Calculated properties

Within DFT-PBEsol, the (0 0 1) surface of monoclinic Al3Ir2Ca2 (C2/m) (film thickness 12.8 Å) (remark: doubtful) is found to have a mean density of states in a window of roughly ±0.2 eV centred on E_F of 0.461 states/eV per atom.
Within DFT-PBEsol, a (110)-oriented slab of ZnYMgCa (thickness ≈ 10 Å) (remark: doubtful) is found to have a mean density of states in a window of roughly ±0.2 eV centred on E_F of 0.828 states/eV per atom.